compound; space group; theory; m_e* [m0]
yttrium oxide; P21/m, No. 11; LDA; 0.95
rock-salt lithium chloride; Fm-3m, No. 225; PBE; 0.47